Simulation summary

Calculations on neutral antisite Ga on the Al sublattice (Ga$_\text{Al}$) in trigonal GaAlAsSb (#156) (36-atom supercell, elemental reference states) with MACE-MPA-0 (machine-learned potential) yield a formation enthalpy of 0.20 eV.
With LAK, we obtain for a neutral As vacancy (next to 6 Ag and 3 Ca) in CaAgAs (P31m) (27-atom cell, from the pure elements) (remark: doubtful: it includes the strain energy of another functional's geometry) a formation enthalpy of 2.21 eV.
With PBEsol, we obtain for a neutral Cu-site vacancy (V$_\text{Cu}$) in monoclinic CuCrO$_2$ (#12) (32-atom supercell, elemental reference states) a formation enthalpy of 0.62 eV.
Calculations on a neutral Cu-site vacancy (V$_\text{Cu}$) in tetragonal MnCuAl$_4$ (#97) (24-atom supercell, elemental reference states) with MACE-MPA-0 (machine-learned potential) yield a formation enthalpy of 0.79 eV.
Calculations on a neutral W vacancy (site 1 of 2) in W3MoS8 (P-6m2) (36-atom cell, from the pure elements) with LDA (remark: doubtful: it includes the strain energy of another functional's geometry) yield a formation enthalpy of 6.03 eV.
With PBE, we obtain for neutral antisite Al on the In sublattice (Al$_\text{In}$) (site 3 of 3) in monoclinic ScIn$_3$Al$_2$N$_6$ (#8) (36-atom supercell, elemental reference states) (remark: doubtful: it includes the strain energy of another functional's geometry) a formation enthalpy of -2.90 eV.
Calculations on a neutral O interstitial in ZrTiH4 (C2/m) (24-atom cell, from the pure elements) with SevenNet-l3i5 (machine-learned potential) (remark: doubtful) yield a formation enthalpy of -2.41 eV.
Calculations on a neutral S-site vacancy (V$_\text{S}$) in trigonal ZrSSe (#156) (27-atom supercell, elemental reference states) with PET-OMat-S (machine-learned potential) (remark: doubtful: it includes the strain energy of another functional's geometry) yield a formation enthalpy of 2.87 eV.
With r2SCAN, we obtain for a neutral B-site vacancy (V$_\text{B}$) in hexagonal TiB$_2$ (24-site supercell, μ_Ti at the Ti-rich limit) a formation enthalpy of 1.99 eV.
Calculations on a neutral W-site vacancy (V$_\text{W}$) (site 1 of 2) in trigonal TaW$_2$N$_3$ (#159) (36-atom supercell, elemental reference states) with PBE yield a formation enthalpy of -2.61 eV.
Calculations on a neutral Y-site vacancy (V$_\text{Y}$) (site 1 of 2) in monoclinic Sc$_2$Y$_3$AlN$_6$ (#10) (24-atom supercell, elemental reference states) with MACE-MPA-0 (machine-learned potential) yield a formation enthalpy of 7.15 eV.
Calculations on a neutral O vacancy (next to 1 Hf, 3 O and 2 Ti) in Hf2ZrTiO8 (Pm) (24-atom cell, from the pure elements) with RPBE (remark: doubtful: it includes the strain energy of another functional's geometry) yield a formation enthalpy of 4.51 eV.
With PET-OMat-S (machine-learned potential), we obtain for neutral antisite Ge on the Sn sublattice (Ge$_\text{Sn}$) (4-fold site) in tetragonal Sn$_2$GeSiO$_8$ (#82) (24-atom supercell, elemental reference states) a formation enthalpy of 1.13 eV.
Calculations on neutral antisite Al on the Sb sublattice (Al$_\text{Sb}$) in a sheet of AlSb (36-site supercell, μ_Al at the Al-rich limit) with PBEsol (remark: doubtful: a reported test of magnetic order or of stability may not show what is said of it) yield a formation enthalpy of 0.45 eV.
Calculations on a neutral Si-site vacancy (V$_\text{Si}$) (site 2 of 8) in monoclinic ordered Si$_{0.5}$Ge$_{0.4375}$Sn$_{0.0625}$ (#8) (48-atom supercell, elemental reference states) with LDA (remark: doubtful: it includes the strain energy of another functional's geometry) yield a formation enthalpy of 1.42 eV.
With PBEsol, we obtain for a neutral Zr interstitial in ZrTiCSe (R3m) (28-atom cell, from the pure elements) a formation enthalpy of 6.17 eV.